Computed values

We ran r2SCAN+rVV10 on InPdRbCl6 in P312 and found that its hole mass (in the ab plane) is 24 m_e.

We ran r2SCAN+rVV10 on SrPb4S5 in Immm and found that its hole mass (along b) is 0.19 m_e, its hole mass (along a) is 0.25 m_e and its hole mass (along c) is 0.46 m_e.

When NiCu2O3 in Pmmn is calculated with r2SCAN+U, the hole mass (along a) is 0.82 m_e, the hole mass (along c) is 6.8 m_e and the hole mass (along b) is 15 m_e.

When stannite Cu2CdSnS4 in I-42m is calculated with r2SCAN meta-GGA, the hole mass (in the ab plane) is 0.86 m_e and the hole mass (along c) is 1.0 m_e.

We ran r2SCAN meta-GGA on Ce2PoO2 in I4/mmm and found that its hole mass (in the ab plane) is 4.7 m_e and its hole mass (along c) is 2.8 m_e.

We ran r2SCAN meta-GGA on La2PH3 in P-3m1 and found that its hole mass (in the ab plane) is 1.1 m_e and its hole mass (along c) is 1.0 m_e.

When InBi3O7 in C2221 is calculated with r2SCAN meta-GGA, the hole mass (along c) is 2.1 m_e, the hole mass (along a) is 2.8 m_e and the hole mass (along b) is 5.7 m_e.

When Sb6O13 in Imm2 is calculated with r2SCAN meta-GGA, the hole mass (along a) is 1.4 m_e, the hole mass (along b) is 1.8 m_e and the hole mass (along c) is 10 m_e.

When Pb8CdB6O18 in R-3 is calculated with r2SCAN meta-GGA, the hole mass (in the ab plane) is 6.0 m_e and the hole mass (along c) is 4.7 m_e.

When V4MnMgO12 in P1 is calculated with r2SCAN+U, the hole mass (at 13° from [1−10]) is 1.6 m_e and the hole mass (at 17° from [110]) is 6.2 m_e.

When C14H18BrNO3S in P-1 is calculated with r2SCAN+rVV10, the hole mass (at 17° from c) is 36 m_e.

We ran r2SCAN meta-GGA on UMgPb2O6 in P21/c and found that its hole mass (at 3° from the normal to the ab plane) is 1.1 m_e and its hole mass (across that direction) is 0.67 m_e.

We ran r2SCAN+U on CrVP2O8 in P1 and found that its hole mass (at 14° from [01−1]) is 13 m_e and its hole mass (at 16° from [1−10]) is 32 m_e.

We ran r2SCAN meta-GGA on lanthanum dititanate in C2/m and found that its hole mass (at 16° from a) is 1.6 m_e, its hole mass (at 16° from the normal to the ab plane) is 3.0 m_e and its hole mass (along b) is 5.2 m_e.

When Sm3SbO7 in Cmcm is calculated with r2SCAN meta-GGA, the hole mass (along a) is 0.79 m_e, the hole mass (along b) is 3.2 m_e and the hole mass (along c) is 3.9 m_e.

When Cs3PaTe8 in I-42m is calculated with r2SCAN+rVV10, the hole mass (in the ab plane) is 1.1 m_e and the hole mass (along c) is 1.1 m_e.

When cesium arsenic bromide in P-3m1 is calculated with r2SCAN+rVV10, the hole mass (in the ab plane) is 2.6 m_e and the hole mass (along c) is 0.54 m_e.

When ZnSn(SO4)2 in R-3 is calculated with r2SCAN meta-GGA, the hole mass (in the ab plane) is 2.2 m_e and the hole mass (along c) is 2.9 m_e.

We ran r2SCAN+rVV10 on Si(NH3)2F4·2NH3 in Cmce and found that its hole mass (along c) is 2.5 m_e and its hole mass (along a) is 12 m_e.

When TaScMg2O6 in R3 is calculated with r2SCAN meta-GGA, the hole mass (in the ab plane) is 2.6 m_e and the hole mass (along c) is 2.9 m_e.

We ran r2SCAN+rVV10 on FrAlPo2 in C2/c and found that its hole mass (at 3° from a) is 0.55 m_e, its hole mass (at 3° from the normal to the ab plane) is 0.84 m_e and its hole mass (along b) is 1.8 m_e.

When SrYAuTeSe2 in Cmcm is calculated with r2SCAN+rVV10, the hole mass (along a) is 0.21 m_e, the hole mass (along c) is 0.94 m_e and the hole mass (along b) is 7.7 m_e.

We ran r2SCAN+rVV10 on HfNd2Rb2S6 in C2/m and found that its hole mass (along b) is 0.62 m_e, its hole mass (along a) is 0.77 m_e and its hole mass (normal to the ab plane) is 16 m_e.

We ran r2SCAN+U+rVV10 on CrIn2Tl2Cl6 in C2/m and found that its hole mass (along b) is 9.3 m_e and its hole mass (at 6° from [101]) is 13 m_e.